Simulation summary

surface reaction AlH2Br* → AlH2* + Br* on the Al-terminated γ-TiAl(110) surface by harmonic transition-state theory on r2SCAN+rVV10//rev-vdW-DF2 (remark: the same calculation in rev-vdW-DF2 missed its lab check on barriers; a bond is so stretched that an adsorbate may be little more than its pieces; the slab's lower magnetic state isn't used) → log10 of the forward rate constant in s⁻¹ at 200 °C 7.1, log10 of the forward rate constant in s⁻¹ at 300 °C 8.1, log10 of the forward rate constant in s⁻¹ at 400 °C 8.8
β-Si3N4(0001) with 6.0 × 10^14 cm⁻² NH2 and 6.0 × 10^14 cm⁻² NH, etch step (*N)2Si(OH)2 + HCOOH(g) → (*N)Si(OCHO)(OH)2 + *NH (HCOOH breaking the Si-N back bond; once the site has reacted with 1 H2O; the site also has a dative bond to *NH2), 1.50 nm² supercell by r2SCAN+rVV10 → length of the newly formed Si-O bond in the product 1.88 angstrom, length of the newly formed N-H bond in the product 1.01 angstrom
amorphous oxide with a metal composition of In:Ga:Zn = 1:4:1, O atom (bonded to 2 Ga and 1 Zn; 3.55 Å from the defect) at an O vacancy holding one H (charge -1; as H on metal; the missing O was bonded to 3 Ga; nearest metals Ga at 1.8 Å, Ga at 2.2 Å, Ga at 2.4 Å, Ga at 2.8 Å and Zn at 3.2 Å) by DFT (r2SCAN) (remark: such values missed their lab check; a learned potential made the glass; it may ionize in a larger cell; metals trap two of the electrons, and in HSE06 such forms are almost never as stable as charge +1) → oxygen-17 quadrupolar coupling C_Q 5.16 MHz, quadrupolar asymmetry 0.46
gaseous OsBr2⁺, sextet, cation of: osmium dibromide by B2GP-PLYP-D3(BJ)//ωB97X-D3(BJ) → electronic energy of the quartet relative to the sextet 0.15 eV